Calculated properties

Task: estimate the LDA on r²SCAN+rVV10 geometries result for a freestanding (110)-oriented tetragonal Hf0.5Zr0.5O2 (P42/nmc) thin film with a thickness of 4 cation layers (indexing cell: 3.6 × 3.6 × 5.2 Å, cation order: alternating Hf/Zr planes, H2O coverage: 2 per 26 Å² cell on each face) (remark: not checked against measurements).
Answer: E − E_ref (ref.: bulk monoclinic P21/c with isolated H2O at 0 K) -181.0 meV per cation and bulk energy difference ΔE, parent phase minus monoclinic (P21/c) phase 84.7 meV per cation

Q: What does LDA on r²SCAN+rVV10 geometries give for a vacuum-separated ZrO2 (110) slab containing 8 cation layers and constructed from the monoclinic structure (space group P21/c) (double-sided H2O adsorption, 5 per side per 39 Å² cell) (remark: not checked against measurements)?
A: The E − E_ref (ref.: bulk monoclinic P21/c with isolated H2O at 0 K) is -443.7 meV per cation.

Task: estimate the LDA on r²SCAN+rVV10 geometries result for a vacuum-separated HfO2 (-111) slab containing 5 cation layers and constructed from the monoclinic structure (space group P21/c) (double-sided H2O adsorption, 2 per side per 44 Å² cell) (remark: not checked against measurements).
Answer: E − E_ref (ref.: bulk monoclinic P21/c with isolated H2O at 0 K) 32.0 meV per cation